Measurements on Mn3B4 (Immm) find a density of 5.98 g/cm³ (orthorhombic, theoretical density). Calculations on Mn<sub>3</sub>B<sub>4</sub> in Immm with r2SCAN meta-GGA yield a density of 6.05 g/cm³, an energy above competing phases of 17 meV/atom, a cohesive energy of 5.30 eV/atom and a states at Fermi level of 0.26 per eV per atom.
Calculations on disodium tetrahydrogen orthotellurate in C2/m with r2SCAN+rVV10 yield a density of 3.50 g/cm³, an energy above competing phases of -26 meV/atom and a cohesive energy of 3.78 eV/atom.
Calculations on CaThC<sub>3</sub> in Cmcm with r2SCAN meta-GGA yield a density of 5.87 g/cm³, an energy above competing phases of 184 meV/atom, a cohesive energy of 6.33 eV/atom and a states at Fermi level of 0.25 per eV per atom.
Calculations on Zr3Te2 in I4/mmm with optB86b-vdW yield a density of 7.01 g/cm³, an energy above competing phases of 54 meV/atom and a states at Fermi level of 0.56 per eV per atom.
With r2SCAN meta-GGA, we obtain for Cr<sub>2</sub>NbO<sub>3</sub> in P4/mmm a density of 6.19 g/cm³, an energy above competing phases of 209 meV/atom, a cohesive energy of 5.54 eV/atom and a states at Fermi level of 0.31 per eV per atom.
Calculations on Zn<sub>3</sub>Ge<sub>2</sub>Te<sub>6</sub> in P3m1 with r2SCAN+rVV10 yield a density of 5.94 g/cm³, an energy above competing phases of 101 meV/atom, a cohesive energy of 2.76 eV/atom and a states at Fermi level of 0.49 per eV per atom.
With HSE06 hybrid DFT, we obtain for NdInO3 in Pnma a density of 7.49 g/cm³ and an energy above competing phases of 18 meV/atom.
Calculations on SrSc<sub>5</sub>Ru<sub>4</sub> in P4/nmm with r2SCAN meta-GGA yield a density of 5.28 g/cm³, an energy above competing phases of 49 meV/atom, a cohesive energy of 5.17 eV/atom and a states at Fermi level of 0.68 per eV per atom.